Calculated properties

| crystal | space group | method | remark | enthalpy of formation [eV atom⁻¹] |
|---|---|---|---|---|
| ScZn2 intermetallic | P-62m | SCAN+rVV10 | doubtful: the cell isn't fully relaxed | -0.4 |
| zinc lanthanum silicide (Zn2LaSi2) | P4/mmm | r2SCAN | - | -0.4 |
| beryllium copper bromide (BeCu2Br4) | I-42m | PET-OMat-S+D3(BJ) (machine-learned potential) | - | -0.7 |
| RhPtAl2 intermetallic | Pmmm | r2SCAN | - | -1.1 |
| hafnium tin platinum selenide (Hf2SnPtSe8) | P3m1 | r2SCAN | doubtful: it includes the strain energy of another functional's geometry | -1.0 |
| Ag2HOCl | P4mm | HSE06+D3(BJ) | - | -0.5 |
| zirconium titanium nitride (ZrTi3N4) | I4/mmm | r2SCAN+SOC | - | -1.9 |
| Mo2SiGe | Pmmm | vdW-DF-cx | doubtful: it includes the strain energy of another functional's geometry | 0.1 |
| In2Al2N3Sb | Cm | r2SCAN | - | -0.3 |
| magnesium zinc sulfide (MgZnS2) | I-42d | PET-OMAD-S+D3(BJ) (machine-learned potential) | - | -1.2 |
| CdInGaSe2Te2 | C2 | LDA | doubtful: it includes the strain energy of another functional's geometry | -0.4 |
| AcZn2PN4 | I-42m | rSCAN | doubtful: it includes the strain energy of another functional's geometry | -0.9 |
| In4NPSb2 | I-4 | LDA | - | -0.1 |
| BaAg3Si | R3m | PBEsol+SOC | doubtful: it includes the strain energy of another functional's geometry | -0.2 |
| CsRbK2Au2Bi2 | Pm | r2SCAN | - | -0.5 |
| Co5Al2In | I4/mmm | MACE-MPA-0 (machine-learned potential) | - | -0.1 |